First-principles data

| crystal | symmetry | functional | result |
|---|---|---|---|
| orthorhombic Y<sub>3</sub>RhIr<sub>2</sub>In<sub>2</sub>Sn | Amm2 | r2SCAN meta-GGA | free-carrier plasma energy without interband screening 3.28 eV; unscreened plasma energy (minimum over polarisation directions) 2.55 eV; lowest volume plasmon energy E<sub>p</sub> 14.31 eV; solar absorptance α<sub>s</sub> (opaque) 44 %; luminous transmittance of a 10 nm thick film 28 %; hyperbolic bandwidth 0.00 eV |
| Sr3Ni4Ge4 | Immm | r2SCAN meta-GGA | free-carrier plasma energy without interband screening 3.41 eV; unscreened plasma energy (minimum over polarisation directions) 2.08 eV; lowest volume plasmon energy E<sub>p</sub> 13.62 eV; LSPR quality factor −ε′/ε″ (λ = 633 nm) 0.35; solar absorptance α<sub>s</sub> (opaque) 44 %; luminous transmittance of a 10 nm thick film 42 % |
| BaCa2Ag2 | I4/mmm | r2SCAN meta-GGA | free-carrier plasma energy without interband screening 3.40 eV; unscreened plasma energy (minimum over polarisation directions) 3.30 eV; lowest volume plasmon energy E<sub>p</sub> 7.91 eV; LSPR quality factor −ε′/ε″ (λ = 633 nm) 1.8; solar absorptance α<sub>s</sub> (opaque) 30 %; luminous transmittance of a 10 nm thick film 56 % |
| Sc2Al2Ge2C | I4/mmm | r2SCAN meta-GGA | free-carrier plasma energy without interband screening 2.70 eV; unscreened plasma energy (minimum over polarisation directions) 2.51 eV; lowest volume plasmon energy E<sub>p</sub> 16.72 eV; solar absorptance α<sub>s</sub> (opaque) 48 %; luminous transmittance of a 10 nm thick film 21 %; hyperbolic bandwidth 0.00 eV |
| monoclinic Zr<sub>4</sub>SiTe<sub>5</sub> | C2/m | r2SCAN+rVV10 | free-carrier plasma energy without interband screening 2.65 eV; unscreened plasma energy (minimum over polarisation directions) 1.53 eV; lowest volume plasmon energy E<sub>p</sub> 17.33 eV; solar absorptance α<sub>s</sub> (opaque) 56 %; luminous transmittance of a 10 nm thick film 37 %; hyperbolic bandwidth 0.07 eV |
| ZrAgAu6 | C2/m | r2SCAN meta-GGA | free-carrier plasma energy without interband screening 4.52 eV; unscreened plasma energy (minimum over polarisation directions) 4.17 eV; solar absorptance α<sub>s</sub> (opaque) 41 %; luminous transmittance of a 10 nm thick film 22 %; hyperbolic bandwidth 0.00 eV; average imaginary part of the interband relative permittivity (800–2500 nm) 36 |
| Ca2Pt4Zn3Al | P-4m2 | r2SCAN meta-GGA | free-carrier plasma energy without interband screening 4.55 eV; unscreened plasma energy (minimum over polarisation directions) 4.07 eV; LSPR quality factor −ε′/ε″ (λ = 633 nm) 0.62; solar absorptance α<sub>s</sub> (opaque) 34 %; luminous transmittance of a 10 nm thick film 28 %; hyperbolic bandwidth 0.00 eV |
| Cu5Au2Ga | I4/mmm | r2SCAN meta-GGA | free-carrier plasma energy without interband screening 7.93 eV; unscreened plasma energy (minimum over polarisation directions) 7.81 eV; lowest volume plasmon energy E<sub>p</sub> 12.85 eV; LSPR quality factor −ε′/ε″ (λ = 633 nm) 2.4; solar absorptance α<sub>s</sub> (opaque) 21 %; luminous transmittance of a 10 nm thick film 45 % |